Within ωB97M-V/SMD//B3LYP-D4 with 12 explicit outer waters, the monocation [Pt(NO3)(H2O)3]⁺ in water solution (square planar, singlet, ligand bound by 1 O; ligand, in any protonation state: nitrate) is found to have a total outer-water charge (IAO) of 0.46 e.
Within ωB97M-V/SMD//B3LYP-D4 with 12 explicit outer waters, the monocation [Sr(H2PO4)(H2O)7]⁺ in water solution (square antiprismatic, singlet, ligand bound by 1 phosphoryl O, protonated at phosphoryl O ×2; ligand, in any protonation state: phosphate) is found to have a total outer-water charge (IAO) of 0.49 e.
aqueous [VCl2(OH)(H2O)3]⁺ (octahedral, doublet) was studied in ωB97M-V/SMD//B3LYP-D4 with 12 explicit outer waters, where its total outer-water charge (IAO) equals 0.61 e.
Within ωB97M-V/SMD//B3LYP-D4 with 12 explicit outer waters, [Hf(C4H3O6)(OH)3(H2O)]2− in water (octahedral, singlet, ligand bound by 1 alcohol O and 1 carboxyl O, protonated at alcohol O; ligand, in any protonation state: L-tartrate) is found to have a total outer-water charge (IAO) of -0.58 e.
Within ωB97M-V/SMD//B3LYP-D4 with 12 explicit outer waters, aqueous [Cu(C5H5N)(H2O)2]⁺ (T-shaped, singlet, ligand bound by 1 ring N; ligand, in any protonation state: pyridine) is found to have a total outer-water charge (IAO) of 0.20 e.
the monocation [Al(C2H3O2)(OH)(H2O)4]⁺ in water solution (octahedral, singlet, ligand bound by 1 carboxyl O; ligand, in any protonation state: acetate) was studied in ωB97M-V/SMD//B3LYP-D4 with 12 explicit outer waters, where its total outer-water charge (IAO) equals 0.40 e.
Within ωB97M-V/SMD//B3LYP-D4 with 12 explicit outer waters, [Ru(C6H4NO2)(H2O)4]²⁺ in aqueous solution (octahedral, doublet, ligand bound by 1 carboxyl O and 1 ring N; ligand, in any protonation state: picolinate) is found to have a total outer-water charge (IAO) of 0.64 e.
Within ωB97M-V/SMD//B3LYP-D4 with 12 explicit outer waters, [Zn(C2H8N2)(H2O)4]²⁺ in aqueous solution (octahedral, singlet, ligand bound by 2 amine N; ligand, in any protonation state: ethylenediamine) is found to have a total outer-water charge (IAO) of 0.43 e.
the neutral complex [VCl5(H2O)] in water (octahedrally coordinated, singlet spin state) was studied in ωB97M-V/SMD//B3LYP-D4 with 12 explicit outer waters (remark: a species often fell apart among outer waters), where its total outer-water charge (IAO) equals 0.24 e.
Within ωB97M-V/SMD//B3LYP-D4 with 12 explicit outer waters, the monocation [La(C3H2O4)(H2O)8]⁺ in water solution (capped square antiprismatic, singlet, ligand bound by 1 carboxyl O; ligand, in any protonation state: malonate) is found to have a total outer-water charge (IAO) of 0.20 e.
aqueous [Hf(HO2)(OH)3(H2O)2] (pentagonal bipyramidal, singlet, ligand bound by 1 O and 1 OH, protonated at coordinated O; ligand, in any protonation state: peroxide) was studied in ωB97M-V/SMD//B3LYP-D4 with 12 explicit outer waters, where its total outer-water charge (IAO) equals 0.06 e.
the monocation [Ga(H3SiO4)(OH)(H2O)4]⁺ in water solution (octahedral, singlet, ligand bound by 1 O, protonated at O ×3; ligand, in any protonation state: silicate) was studied in ωB97M-V/SMD//B3LYP-D4 with 12 explicit outer waters, where its total outer-water charge (IAO) equals 0.49 e.
aqueous [MoO2(C2H5O2)(OH)(H2O)] (octahedral, singlet, ligand bound by 1 alcohol O and 1 alcohol OH, protonated at coordinated alcohol O; ligand, in any protonation state: ethylene glycol) was studied in ωB97M-V/SMD//B3LYP-D4 with 12 explicit outer waters, where its total outer-water charge (IAO) equals 0.11 e.
Within ωB97M-V/SMD//B3LYP-D4 with 12 explicit outer waters, aqueous [Ni(C2H3N3)(H2O)5]²⁺ (octahedral, triplet, ligand bound by 1 ring N, protonated at ring N; ligand, in any protonation state: 1,2,4-triazole) is found to have a total outer-water charge (IAO) of 0.44 e.
the [AgI2(H2O)]⁻ anion in water (trigonal planar, singlet) was studied in ωB97M-V/SMD//B3LYP-D4 with 12 explicit outer waters, where its total outer-water charge (IAO) equals -0.14 e.
the neutral complex [Cu(C6H4O2)(H2O)2] in water (tetrahedral, doublet, ligand bound by 2 phenolic O; ligand, in any protonation state: catecholate) was studied in ωB97M-V/SMD//B3LYP-D4 with 12 explicit outer waters (remark: a ligand is largely a radical, so the oxidation state is only formal), where its total outer-water charge (IAO) equals -0.05 e.